Computed values

[HSE06@PBE] monoclinic Ge7Si [C2/m, No. 12]: calculated bandgap = 0.75 eV
[MS2] Zn4TeSeS2 [Cm]: average electron effective mass = 0.16 mₑ
[DFT (PBEsol)] trigonal Cr5Te8 [P-3m1, No. 164], pressurized to 2 GPa: density of states N(E) averaged over approximately E_F ± 0.4 eV = 0.470 states/eV per atom, DOS spin polarization near E_F = 60.05 %, maximum atom-resolved spin moment = 2.761 μ_B
[DFT (PBE)] trigonal SiSn [P3m1, No. 156], pressurized to 4 GPa: calculated bandgap = 0.00 eV